Calculated properties

Formula, Symmetry, System, Theory, Remark, Segregation energy per Cr atom from the bulk to the relaxed fracture surface (negative for an embrittler) [eV], Relative change in relaxed cleavage energy compared with the pristine crystal [%], Energy per unit cross-sectional area to cleave into two relaxed surfaces [J m⁻²]
TiN, Fm-3m, "decohesion at a (100) layer of chromium atoms substituting for titanium, 2.79 Cr/nm² (1 per 4 in-plane primitive cells), charge-neutral cell, cleaved between planes 2.12 Å apart, Ti and N in the outermost layer of both faces", r2SCAN, not checked against measurements, -0.16, -2.4, 2.89